Calculated properties

We ran r2SCAN on GaAlB2As4 [Amm2, #38] and found that its lattice constant a is 3.662 Å, its lattice constant b is 7.314 Å and its lattice constant c is 10.78 Å.

We ran r2SCAN on Pb substituting for Ga (Pb_Ga) in WCr4Ga [F-43m, #216] (1/4 substitution) and found that its lattice constant a is 6.766 Å, its mean distance from the doped site to its 16 nearest neighbours is 2.874 Å and its change in volume per atom is 2.294 %.